Calculated properties

wurtzite GaN (P63mc), Be on Ga's site next to Zn on Ga's site, charge -1, spin 1/2, about C1 symmetry, nucleus: Ga with 4 N at 1.94 to 1.97 Å, 3.45 Å from the atom with the most spin; r2SCAN on HSE06 geometries; ⁶⁹Ga quadrupolar coupling constant C_Q: -9.77 MHz; atomic spin population (Voronoi partitioning): -0.002 electrons
β-Ga2O3 (C2/m), Li on Ga's site next to Si on Ga's site, charge +1, spin 1, on the Ga site with 4 O at a mean 1.84 Å and the Ga site with 4 O at a mean 1.84 Å, about C1 symmetry, nucleus: Ga with 4 O at 1.82 to 1.90 Å, 3.52 Å from the atom with the most spin; HSE06; ⁶⁹Ga quadrupolar coupling constant C_Q: -24.3 MHz; η_Q: 0.87; atomic spin population (Voronoi partitioning): -0.006 electrons; s-orbital spin population in the atom's PAW sphere: -0.005 electrons; atomic p spin population ρ_p (PAW sphere): -0.010 electrons; d-orbital spin population in the atom's PAW sphere: 0.005 electrons